{"formula": "amorphous Ga-Zn-O with Ga:Zn = 2:1", "case": "O atom (bonded to 2 Ga and 1 Zn; 3.59 Å from the defect) at interstitial H (charge -1; as a hydroxyl; nearest metals Ga at 2.4 Å, Ga at 2.6 Å, Ga at 2.8 Å, Ga at 2.9 Å and Ga at 3.1 Å)", "xc": "r2SCAN meta-GGA", "remark": "not checked against measurements; a learned potential made the glass; metals trap two of the electrons; without the cell's charged background, about 0.2 eV higher per unit of positive charge; with the core hole its sign may differ", "O 1s binding energy shift in the initial-state approximation, relative to the O mean in the pristine film [eV]": 0.76, "defect-induced initial-state shift in the O 1s binding energy of the same atom [eV]": -0.03}
{"formula": "orthorhombic (Pca2_1) Hf0.5Zr0.5O2(111) ferroelectric capacitor with Ru(0001) electrodes at zero bias", "case": "6 cation planes thick, ordered alloy, hcp Ru strained to fit the film, abrupt single-domain model, polarization counted from cubic fluorite, with Pt in place of the metal of the electrode's first plane at its top interface, polarized toward the top interface, planes counted from the interface that the polarization points away from", "xc": "r²SCAN+rVV10", "remark": "not checked against measurements", "PDOS of cation plane 1 at the Fermi level [per eV per cation]": 0.078, "PDOS of cation plane 2 at the Fermi level [per eV per cation]": 0.0044, "PDOS of cation plane 3 at the Fermi level [per eV per cation]": 0.00021, "PDOS of cation plane 4 at the Fermi level [per eV per cation]": 0.00017, "PDOS of cation plane 5 at the Fermi level [per eV per cation]": 0.0027, "PDOS of cation plane 6 at the Fermi level [per eV per cation]": 0.044}
{"formula": "hexagonal La2O3", "sg": "P-3m1", "case": "Si on La's site next to a vacancy of O, charge +1, at a 4-fold site of O, C1 but nearly Cs symmetry", "xc": "PBEsol at r²SCAN's lattice", "interatomic distance d_Si–O from the defect Si, averaged over 3 adjacent O atoms [Å]": 1.736}
{"formula": "near-interfacial V_O (N added) in Al2O3/Ge(001)", "case": "0.4 Å into the amorphous Al2O3 from interface 1, the upper (001) face of Ge against Al2O3", "xc": "r2SCAN meta-GGA", "remark": "one site in one model; the same calculation in HSE06 missed its lab check", "ε(0/-1) − E_VBM, Ge [eV]": 0.05}
{"formula": "amorphous mixed oxide of indium, gallium and zinc in the atomic proportions 10:1:1", "case": "O atom (bonded to 4 In; 3.10 Å from the defect) at interstitial H (charge -1; as H on metal; nearest metals In at 1.7 Å, In at 2.0 Å, In at 3.1 Å, In at 3.5 Å and Ga at 3.7 Å)", "xc": "r2SCAN meta-GGA", "remark": "such values missed their lab check; a learned potential made the glass; usually not the lowest form at this charge; the sign means little, as η is near 1", "oxygen-17 quadrupolar coupling C_Q [MHz]": 1.25, "EFG asymmetry parameter η": 0.97}
{"formula": "amorphous Ga-Zn oxide (Ga:Zn = 5:1)", "case": "O atom (neighbours Ga at 1.87 Å (which has 4 O), Ga at 1.96 Å (5 O), Ga at 2.00 Å (4 O), Ga at 2.25 Å (5 O); 2.92 Å from the defect) at an O vacancy (charge +2; the missing O was bonded to 3 Ga; nearest metals Ga at 2.3 Å, Ga at 2.3 Å, Ga at 2.9 Å, Ga at 3.0 Å and Zn at 3.3 Å), 1 eV broadening, energy scale calibrated to ZnO's measured peak", "xc": "LAK with a full core hole on r²SCAN geometries", "remark": "such values missed their lab check; a learned potential made the glass; includes a lasting rearrangement of the glass", "E_onset (O K-edge, σ = 0.25 Mb) [eV]": 532.12, "O K-edge XAS intensity-weighted average energy (IWAE, 528–548 eV) [eV]": 538.95, "O K-edge XANES peak energy (peak 1 of 2) [eV]": 536.7, "energy of the 2nd of 2 peaks in the O K-edge XANES [eV]": 541.2}
{"formula": "diamond-cubic Ge", "sg": "Fd-3m", "case": "Sb on Ge's site next to a vacancy of Ge, at the measured lattice, charge -2, spin 1/2, about Cs symmetry, nucleus: Ge with 4 Ge at 2.46 to 2.52 Å, 4.46 Å from the atom with the most spin, mean of 2 alike", "xc": "DD-PBE0 on HSE06 geometries", "remark": "probably depends on the cell's size", "spin density integrated over the atom's Voronoi cell [electrons]": 0.012}
{"formula": "B3-type GaN with cation-site occupancies of 4.17% Li and 4.17% P", "case": "stress-free, one quasi-random Ga44Li2P2N48 cell", "xc": "DFT (PBEsol)", "remark": "not checked against measurements", "a-axis lattice constant [Å]": 4.482}
{"formula": "Cl_O in a-Ga2O3", "case": "at an O site originally bonded to Ga at 1.90 Å, Ga at 1.90 Å, Ga at 1.98 Å", "xc": "DD-PBE0", "remark": "a learned potential made the glass; not checked against measurements; one site in one model", "incorporation energy of ½Cl2 into the O vacancy (initial charge 0, final charge +1, Fermi energy at the CBM, negative if exothermic) [eV]": -0.44}
{"formula": "GaN/SiO2 heterostructure formed on the polar surfaces of GaN", "case": "Si atom (bonded to 1 H at 1.48 Å and 3 O at 1.62 to 1.63 Å; 2.6 Å from the defect's centre; 2.3 Å into the amorphous SiO2 from the interface at the Ga face (0001) of GaN) at an O vacancy (charge +2; 2.5 Å into the amorphous SiO2 from the interface at the Ga face (0001) of GaN) in a stack", "xc": "r²SCAN ΔSCF on HSE06 geometries", "remark": "atoms' shifts narrowly missed their lab check; one small model of the interface; a bond of the stack has broken; this charge may be bound only by the small cell; the frozen core made Si's shifts 12% too large in test molecules", "Si 2p binding energy shift relative to the average inside the defect-free amorphous SiO2 [eV]": -0.29}
{"formula": "HO2⁻ cleavage of the Si–N bond in Si(NH2)2F–N(SiH3)2 (Si3N4 cluster model) in aqueous solution, without O–O bond scission", "case": "3 further explicit waters, etchant at 1 mol/L, associative path", "xc": "ωB97M-V/C-PCM//B3LYP-D4", "remark": "this method missed its lab check", "G(reactant complex) − G(separated reactants) at 25 °C [kJ/mol]": 21.0, "first transition-state free energy with respect to infinitely separated reactants (silicon–oxygen bond formation and hydrogen transfer, 25 °C) [kJ/mol]": 43.1, "free energy of intermediate 1 (adduct) at 25 °C with respect to the separated reactants [kJ/mol]": -10.2, "Gibbs free energy change from the isolated reactants to the second transition state (hydrogen transfer) at 25 °C [kJ/mol]": 2.3, "Gibbs energy ΔG of the 2nd intermediate (addition complex) relative to the infinitely separated reactants at 25 °C [kJ/mol]": 3.3, "Gibbs free energy of the third transition state (Si–O bond formation with 2 H transfers) relative to the separated reactants at 25 °C [kJ/mol]": 36.4}
{"formula": "gaseous VCl3(OSiMe3)⁺", "case": "singlet, cation of: trichloro(trimethylsiloxo)vanadium", "xc": "ωB97X-D3(BJ)", "energy of zero-point vibrations [eV]": 3.302}
{"formula": "N dangling bond + F, backed by two Si, near the interface of Si3N4 on polar Al0.25Ga0.75N faces", "case": "1.8 Å into the amorphous Si3N4 from interface 2, the N face, (000-1), of Al0.25Ga0.75N against Si3N4", "xc": "HISS", "remark": "one site in one model; a metastable level in HSE06; a lower structure may be missing; a nearby site is lower; a lower state of another sort isn't counted; the carrier is trapped on other atoms nearby; the same calculation in HSE06 missed its lab check", "(+1/0) charge transition level above the VBM of Al0.25Ga0.75N [eV]": 1.68}
{"formula": "first transition state in the aqueous cleavage of the Si-C bond of SiH-CH2 at a corner of the cage Si4(CH2)6, whose other corners bear H (a cluster model of SiC) by F⁻", "case": "3 further explicit waters, etchant at 1 mol/L, associative path; at this point: Si-F forms", "xc": "ωB97M-V/SMD//B3LYP-D4", "WBI of the Si–C bond to the leaving group": 0.72, "q_IAO(central Si) [e]": 1.26, "net atomic charge of the leaving C from IAO population analysis [e]": -1.09, "WBI(Si–F, forming)": 0.20}
{"formula": "amorphous In-Ga-Zn oxide (In:Ga:Zn = 1:2:1)", "case": "Zn atom (bonded to 5 O at 1.94 to 2.35 Å), defect-free, quenched sample 8", "xc": "r²SCAN with semicore states", "remark": "such values missed their lab check; a learned potential made the glass", "⁶⁷Zn C_Q [MHz]": 25.5}
{"formula": "adsorbate-free Co(0001) surface", "case": "ordered monolayer of the phosphonic acid C12H24F3O3P (R-PO(OH)2 → RPO3H* + ½ H2, R = 12,12,12-trifluorododecyl), 4.76 molecules per nm², 1 per cell", "xc": "rev-vdW-DF2", "remark": "this kind of calculation missed its lab check; such changes were mostly too negative", "work function shift ΔΦ on coating [eV]": -0.47}
{"formula": "reaction MoCp2* → Mo(cyclo[CCHCHCHCH])(Cp)* + H* on Si-terminated hexagonal MoSi2(10-11)", "xc": "harmonic transition-state theory on rev-vdW-DF2", "remark": "this method missed its lab check on barriers; a lower path, on which other bonds change too, may exist; a much lower path may exist", "log10 of the site-normalized backward rate constant in s⁻¹ at unit coverages, 300 °C": -2.3}
{"formula": "a shorted capacitor of polar (Pca21) Hf0.5Zr0.5O2 (001) between N-ended TiN(111) electrodes", "case": "8 cation planes thick, ordered alloy, rock-salt TiN strained to fit the film, abrupt single-domain model, polarization counted from cubic fluorite, with 1 O added for each outermost cation at its top interface, polarized toward the top interface, planes counted from the interface that the polarization points away from", "xc": "r²SCAN+rVV10", "remark": "not checked against measurements; an electrode reconstructed", "PDOS of cation plane 7 at the Fermi level [per eV per cation]": 4.1e-05, "PDOS of cation plane 8 at the Fermi level [per eV per cation]": 0.00045}
{"formula": "zinc-blende GaAs", "sg": "F-43m", "case": "As on Ga's site next to Ga on As's site, charge +1, spin 1/2, about Cs symmetry", "xc": "r²SCAN on HSE06 geometries", "remark": "probably depends on the cell's size; sensitive to the k-mesh", "spin population summed over all As atoms [electrons]": 0.47, "spin population summed over all Ga atoms [electrons]": 0.53}
{"formula": "AlN(0001), with three F for every four top Al atoms", "case": "surface Al atom (bonded to 3 N, and to N of the adsorbate; 1.7 Å below the adsorbate-free surface's top heavy atom) beside intact adsorbed pyridine, coverage 1.00 per nm²", "xc": "r²SCAN on r²SCAN+rVV10 geometries", "remark": "the slab has an unscreened polarization field; a bond of the surface opens", "ground-state Bader charge of Al [e]": 2.41, "QTAIM charge of Al in the presence of the core hole, including the hole's charge [e]": 2.69}
{"formula": "Al4Sb3As", "sg": "#215", "case": "Pb substituting for Al, an ordered alloy", "xc": "r²SCAN+rVV10", "r_min(Pb–Sb), charge state q = -1 [Å]": 2.94, "Pb off-site displacement, q = -1 [Å]": 0.32}
{"formula": "an O vacancy with added N near the interface of monoclinic HfO2(001) on amorphous SiO2", "case": "0.5 Å into the monoclinic HfO2 from interface 2", "xc": "HSE06 hybrid DFT", "remark": "one site in one model", "spin-only total magnetic moment of the supercell, charge state 0 [μ_B]": 1, "shortest interatomic distance from the N atom to a bonded neighbour, Si, charge state 0 [Å]": 1.763, "IAO-based partial atomic charge on N at total charge 0 [e]": -0.74, "largest local magnetic moment by Hirshfeld analysis, on N, charge state 0 [μ_B]": 0.74}
{"formula": "α-cristobalite SiO2(101) with a single-silanol density of 4.9 nm⁻²", "case": "band of the O-H stretch of weakly hydrogen-bonded OH bonded to Si (the higher in wavenumber of 2 such; 2 modes per cell) at the reacting site before the step O-SiMe3* + AlCl3 → O-AlCl2* + SiMe3Cl (earlier: SiMe3(NMe2) binds at O-H and loses NMe2 as HNMe2), 1.6 nm² cell", "xc": "rev-vdW-DF2", "remark": "not checked against measurements", "per-cell infrared absorption intensity for light polarized normal to the surface [km/mol]": 1.1}
{"formula": "gaseous SeMe(NHMe)", "case": "name: methyl(methylamido)selenium", "xc": "G0W0@ωB97X-D3(BJ)//ωB97X-D3(BJ)", "ionization energy of occupied level 7, counted from the highest, degenerate levels grouped [eV]": 14.9, "ionization energy of occupied level 8, counted from the highest, degenerate levels grouped [eV]": 15.5, "ionization energy of occupied level 9, counted from the highest, degenerate levels grouped [eV]": 16.3, "ionization energy of occupied level 10, counted from the highest, degenerate levels grouped [eV]": 19.9}
{"formula": "the reaction Ru(C6H6)(tmm)* → Ru(tmm)* + C6H6* on Ru(0001) precovered with 7.5 NH per nm²", "case": "1.59 nm² cell, tmm: trimethylenemethane", "xc": "harmonic transition-state theory on optB88-vdW//rev-vdW-DF2", "remark": "the same calculation in rev-vdW-DF2 missed its lab check on clean surfaces' barriers; the layer has a lower arrangement that the search missed; the path may rise further; only an estimate, as no saddle converged; may be too fast, as any rise to the separated fragments isn't counted", "log10 of the forward rate constant in s⁻¹ at 200 °C": 2.5, "log10 of the forward rate constant in s⁻¹ at 300 °C": 4.2, "log10 of the forward rate constant in s⁻¹ at 400 °C": 5.5}
{"formula": "reaction Sc(N(CH3)2)3* → Sc(CH3NCH2)(N(CH3)2)2* + H* on Sc/Si-terminated ScSi(010) (axes c < a < b)", "xc": "RPBE//rev-vdW-DF2", "remark": "the barrier may be too low, as DFT didn't follow the whole path", "forward activation barrier from the adsorbed reactant [eV]": 0.88, "transition-state level on the energy profile, with the gas-phase reactant as zero [eV]": -0.82}
{"formula": "tetragonal germanium dioxide", "case": "W substituting for Ge, charge +1, 1 unpaired electron, no free-carrier scattering, 1e20 defects/cm³", "xc": "PBEsol (partly with r²SCAN force constants) + T-matrix and Boltzmann transport", "remark": "the same calculation in r2SCAN missed its lab check on dopants that give free carriers; the defect's scattering is probably a little low; leaves out scattering by the defect's spin or reorientation", "average phonon-defect scattering rate at 1.5 THz [ns⁻¹]": 0.79, "average phonon-defect scattering rate at 2 THz [ns⁻¹]": 3.1, "average phonon-defect scattering rate at 3 THz [ns⁻¹]": 50, "average phonon-defect scattering rate at 4 THz [ns⁻¹]": 120, "average phonon-defect scattering rate at 6 THz [ns⁻¹]": 56, "average phonon-defect scattering rate at 8 THz [ns⁻¹]": 36}
{"formula": "HfO2(-111) (monoclinic, hydroxylated, 2.3 terminal OH + 2.3 bridging OH + 2.3 H2O per nm²)", "case": "reacted Hf(NMe2)4 (split into C6H19HfN3 (with H from the slab, on Hf and O) and C2H7N (with H from the slab, with no bond to the surface)), coverage 0.76 per nm²", "xc": "r²SCAN on r²SCAN+rVV10 geometries", "remark": "other products may be lower", "ΔE_vac relative to the adsorbate-free surface [eV]": -0.95}
{"formula": "aqueous cleavage of the Si-B bond of SiH2(OH)-BH3⁻ (a cluster model of boron-doped silicon) by F⁻ with NH4⁺", "case": "3 further explicit waters, etchant at 1 mol/L, its parts already together, direct path with no adduct", "xc": "ωB97M-V/SMD//B3LYP-D4", "remark": "this method missed its lab check", "electronic energy of the product complex relative to the isolated reactants [kJ/mol]": -121.0}
{"formula": "α-alumina", "case": "Nb substituting for Al, charge 0, spin 1, about C3 symmetry, nucleus: Al with 6 O at 1.84 to 1.98 Å, 3.57 Å from the atom with the most spin, mean of 3 alike", "xc": "DD-PBE0 on HSE06 geometries", "remark": "the isotropic part lacks core polarization", "isotropic component of the aluminum-27 hyperfine interaction [MHz]": 7.41, "²⁷Al anisotropic hyperfine constant b (A∥ = a + 2b) [MHz]": 0.69}
{"formula": "reaction Rh(EtCp)(cod)* → Rh(EtCp)* + cod* on Rh(111) precovered with 5.7 CO per nm²", "case": "1.57 nm² cell, cod: 1,5-cyclooctadiene", "xc": "optB88-vdW//rev-vdW-DF2", "remark": "the same calculation in rev-vdW-DF2 missed its lab check on clean surfaces' barriers; the barrier may be too high, as the path starts above the reactants' lowest state; DFT didn't follow the whole path; the clean surface's value is doubtful", "change in transition-state energy from the clean surface, with both energies relative to the gas [eV]": -0.75}
{"formula": "the reaction Hf(HN(CH3)2)(N(CH3)2)3N* → Hf(N(CH3)2)3N* + HN(CH3)2* on Hf/N-terminated HfN(100)", "xc": "rev-vdW-DF2", "remark": "this method missed its lab check; only an estimate, as no saddle converged", "forward activation barrier from the adsorbed reactant [eV]": 0.97}